Simulation summary

We ran PBEsol on ZrV5Ga2N2 (space group Amm2) and found that its formation energy is -0.80 eV per atom.
When Bi2S2Se (space group Immm) is calculated with LDA, the formation energy is -0.36 eV per atom.
We ran MS-B86bl on MnCo5Pd2 (space group I4/mmm) (remark: doubtful: it includes the strain energy of another functional's geometry) and found that its formation energy is -0.07 eV per atom.
When ZrCo4Cu (space group F-43m) is calculated with LDA (remark: doubtful: it includes the strain energy of another functional's geometry), the formation energy is -0.19 eV per atom.
When VRuGa (space group I4mm) is calculated with PBEsol, the formation energy is -0.36 eV per atom.
We ran OFR2 on ScTiIr (space group P-62m) and found that its formation energy is -0.78 eV per atom.
When Cd4SnS5 (space group I4/mmm) is calculated with LDA, the formation energy is -0.58 eV per atom.
We ran r2SCAN+D3(BJ)-ATM on pyrochlore Cd2Ta2O7 and found that its formation energy is -2.52 eV per atom.
We ran optPBE-vdW on RbCaAs (space group P4/nmm) and found that its formation energy is -0.94 eV per atom.
When KAgPo (space group P4/nmm) is calculated with r²SCAN, the formation energy is -0.61 eV per atom.
We ran HSE06 on In2Al2Sb3As (space group R3m) (remark: doubtful: it includes the strain energy of another functional's geometry) and found that its formation energy is -0.29 eV per atom.
When K2AuH (space group R-3m) is calculated with WC, the formation energy is -0.13 eV per atom.
We ran WC on W2SiGe3 (space group Amm2) and found that its formation energy is -0.10 eV per atom.
We ran HSE06+D3(BJ) on Ti3Te2 (space group I4/mmm) and found that its formation energy is -0.66 eV per atom.
We ran r2SCAN+SOC on CsCdSb (space group P4/nmm) (remark: doubtful: it includes the strain energy of another functional's geometry) and found that its formation energy is -0.53 eV per atom.
We ran PBEsol on AgHg2GaSe2S2 (space group Fmm2) and found that its formation energy is -0.33 eV per atom.
We ran PBEsol on CsRb3Ni2O4 (space group Amm2) and found that its formation energy is -1.12 eV per atom.
We ran LDA on Co5PtNi2 (space group I4/mmm) (remark: doubtful: it includes the strain energy of another functional's geometry) and found that its formation energy is 0.04 eV per atom.
When MnFeSe2 (space group P-4m2) is calculated with HSE06 (remark: doubtful: it includes the strain energy of another functional's geometry), the formation energy is -0.22 eV per atom.
When Ba2Au3Pb (space group Pmm2) is calculated with BLYP, the formation energy is -0.78 eV per atom.
We ran LDA on FrFeF6 (space group R-3m) and found that its formation energy is -2.31 eV per atom.
We ran HSE06 on Ti6NbMoGe4 (space group C2/m) and found that its formation energy is -0.55 eV per atom.
When Co2AlSi2 (space group P-3m1) is calculated with RPA@PBEsol (remark: doubtful: it includes the strain energy of another functional's geometry), the formation energy is -0.39 eV per atom.
When Te2PtS6 (space group C2/m) is calculated with r2SCAN+D3(BJ), the formation energy is -0.15 eV per atom.